TiGe2O6 (space group C2) by DFT-PBE → energy of mixing ΔE_mix (reference states: GeO₂ and TiO₂, both in space group P3221) -3.346 meV/atom